DFT results

* single Al adatom at a close-packed step of fcc Co(100): RPBE closest Co contact distance at the base of the step 2.47 angstrom, Bader net atomic charge at the bottom of the step 0.97 e, magnitude of the Hirshfeld spin moment at the step's foot 0.11 μ_B